formula & space group & case & method & remark & result \\
\hline
iridium monosilicide & Pnma, orthorhombic & (010) face, axes: 5.6 × 3.3 × 6.3 Å & RPBE//rev-vdW-DF2 & not checked against measurements & surface energy 1.7 J/m2 \\
SiHN(CH3)2 adsorbed on Co/Si-terminated CoSi2(110) & - & - & optB88-vdW//rev-vdW-DF2 & the same calculation in rev-vdW-DF2 missed its lab check & formation energy (against CH4(g), NH3(g), SiH4(g) and H2(g)) 0.48 eV \\
amorphous phase of In-Ga-Zn-O with 1:3:6 cation stoichiometry & - & Ga atom (bonded to 4 O at 1.84 to 1.90 Å), quenched, defect-free, sample ID 3 & DFT-r2SCAN & such values missed their lab check; a learned potential made the glass & quadrupole coupling C_Q of ⁷¹Ga 7.4 MHz; field-gradient asymmetry η 0.54 \\
the aqueous equilibrium [Sn(H2O)5]²⁺ + NO3⁻ ⇌ [Sn(NO3)(H2O)3]⁺ + 2 H2O & - & ligand, in any protonation state: nitrate & DLPNO-CCSD(T)/CBS//B3LYP-D4 plus ωB97M-V/SMD solvation with no outer waters & the same calculation in ωB97M-V/SMD missed its lab check; the method's mean absolute error on like measurements is 9.5 log units & log10 of the binding constant at 25 °C 5.9 \\